{"formula": "KLaZrO4 (potassium lanthanum zirconium oxide)", "sg": "#113", "xc": "r²SCAN shifted to the HSE06 gap", "absorption threshold for vertical transitions at α = 1 μm⁻¹ [eV]": 5.43, "calculated offset of the absorption onset above the band gap [eV]": 0.21, "absorption threshold for vertical transitions at α = 10 μm⁻¹ [eV]": 6.40, "direct-transition absorption coefficient α(589 nm) [per μm]": 0.00, "ideal PCE at 0.5 μm absorber thickness (direct transitions only) [%]": 0.0}